| Compound | Symmetry | Functional | Refractive index (RI) | Birefringence δ | observed |
|---|---|---|---|---|---|
| F₁₁SmZr₂ | Ibam, No. 72 | r2SCAN, of the electrons alone, at long wavelengths | 1.530 | 0.039 | - |
| sodium sulphate (Na₂SO₄) | Cmcm, No. 63 | r2SCAN, of the electrons alone, at long wavelengths | 1.490 | 0.002 | Na2SO4 (monoclinic): refractive index = 1.48 (at 589 nm); Na2SO4 (thenardite, Fddd): size of the birefringence = 0.015 (single crystal, at 589 nm) |
| BiO(HCO2) | P21/m | r2SCAN, of the electrons alone, at long wavelengths | 2.014 | 0.246 | - |
| rubidium hexafluoroarsenate (RbAsF₆) | R-3, No. 148 | r2SCAN, of the electrons alone, at long wavelengths | 1.403 | 0.011 | - |
| aluminum antimonide (AlSb) | - | r2SCAN, of the electrons alone | 3.195 | 0.000 | refractive index = 3.4 (zincblende, at 785 nm) |
| Sn6TaOF15 | Cc | r2SCAN, of the electrons alone, at long wavelengths | 1.798 | 0.067 | - |
| Li2(N3)Cl | C2/m | r2SCAN, of the electrons alone | 1.646 | 0.315 | - |
| NaPb₂SbTe₄ | C2/m, No. 12 | r2SCAN, of the electrons alone, at long wavelengths | 4.546 | 1.065 | - |
| cesium hexafluorogermanate (Cs₂GeF₆) | Fm-3m, No. 225 | r2SCAN, of the electrons alone, at long wavelengths | 1.420 | 0.000 | - |
| Lu₂O₅Zr | I-4m2, No. 119 | r2SCAN, of the electrons alone, at long wavelengths | 2.089 | 0.126 | - |
| CeO₆Ti₂ | P-31m, No. 162 | r2SCAN, of the electrons alone, at long wavelengths | 2.545 | 0.094 | - |
| BaNd2ZnO5 | I4/mcm | r2SCAN, of the electrons alone, at long wavelengths | 2.108 | 0.021 | - |
| bismuth oxyselenide (Bi₂O₂Se) | P-3, No. 147 | r2SCAN, of the electrons alone, at long wavelengths | 3.017 | 0.160 | - |
| LTB (Li₂B₄O₇) | I4₁cd, No. 110 | r2SCAN, of the electrons alone, at long wavelengths | 1.585 | 0.053 | refractive index = 1.5422 (at 1100 nm, along c, 293 K), size of the birefringence = 0.055 (at 1014 nm) |
| P₃YZn₃ | R3m, No. 160 | r2SCAN, of the electrons alone, at long wavelengths | 3.449 | 0.049 | - |
| silver cyanide (AgCN) | R3m, No. 160 | r2SCAN, of the electrons alone, at long wavelengths | 1.829 | 0.384 | refractive index = 1.685 (at 589 nm, in the basal plane, 298 K) |
| BiScO3 | R3c | r2SCAN, of the electrons alone, at long wavelengths | 2.330 | 0.070 | - |
| lutetium niobate (LuNbO₄) | I4₁/amd, No. 141 | r2SCAN, of the electrons alone, at long wavelengths | 1.972 | 0.139 | - |
| AgF₅Ti | Immm, No. 71 | r2SCAN, of the electrons alone, at long wavelengths | 1.688 | 0.157 | - |
| BiCdIO₂ | Cmc2₁, No. 36 | r2SCAN, of the electrons alone, at long wavelengths | 2.244 | 0.043 | - |
| beryllium telluride (BeTe) | F-43m, No. 216 | r2SCAN, of the electrons alone | 2.623 | 0.000 | refractive index = 2.65 (at 589 nm) |
| potassium fluoroborate (KBF₄) | I-42m, No. 121 | PBEsol, of the electrons alone, at long wavelengths | 1.320 | 0.014 | KBF4 (Pnma): size of the birefringence = 0.001; KBF4 (avogadrite, Pnma): refractive index = 1.3 (at 589 nm) |
| niobium oxyphosphate (NbO(PO₄)) | P4₂/mbc, No. 135 | r2SCAN, of the electrons alone, at long wavelengths | 1.761 | 0.068 | - |
| RbLuO2 | R-3m | r2SCAN, of the electrons alone, at long wavelengths | 1.881 | 0.102 | - |